First-principles data

compound & space group & system & method & remark & equilibrium activation energy for diffusion by the Ir vacancy mechanism, relative to its most stable site (Ir-rich limit) [eV] & Q (V_Ir mechanism, equilibrium, O-rich, from the most stable site) [eV] \\
\hline
iridium(IV) oxide (IrO$_2$) & P4$_2$/mnm & La solute, Δμ$_i$ ≤ 0 and vacancy E$_f$ ≥ 0 as the only bounds on the rich limits, no limits from other compounds & optB86b-vdW on r2SCAN geometries & the same calculation in r2SCAN missed its lab check; this route is in doubt & 6.41 & 3.57 \\